Calculated properties

Crystal & Symmetry & System & Theory & Remark & γ$_{surf}$ [J m⁻²] \\
\hline
Pt$_4$Pd$_3$Ti & I4/mmm, #139 & (112) slab & r2SCAN & - & 1.93 \\
TaSe$_2$ & R$\bar{3}$m, #166 & (0001) slab & r²SCAN+rVV10 & - & 0.19 \\
Sn$_2$ZnSrO$_6$ & R3, #146 & (0001) slab & r2SCAN & - & 0.61 \\
Si$_2$O$_3$CN$_2$ & R32, #155 & (21$\bar{3}$1) slab & r²SCAN+rVV10 & may be polar & 1.19 \\
NO$_2$F & Cc, #9 & (20$\bar{1}$) slab & r²SCAN+rVV10 & - & 0.18 \\
As4S5 & P21/m & (111) surface & r²SCAN+rVV10 & - & 0.19 \\
(110) GaNaTe₂ surface & I4/mcm & - & r²SCAN+rVV10 & may be polar & 0.71 \\
Li2In4AlAs3Se4 & Cmc21 & (010) surface & r²SCAN+rVV10 & - & 0.30 \\
Pa3C & Immm & (012) surface & r²SCAN+rVV10 & - & 1.81 \\
CrB$_2$ & P6$_3$/mmc, #194 & (10$\bar{1}$1) slab & r2SCAN & - & 2.99 \\
ScGeTe & P4/nmm, #129 & (001) slab & r²SCAN+rVV10 & - & 0.43 \\
orthorhombic Ruddlesden–Popper Ni$_3$La$_4$O$_{10}$ & Cmce, #64 & (001) slab & r2SCAN & - & 1.29 \\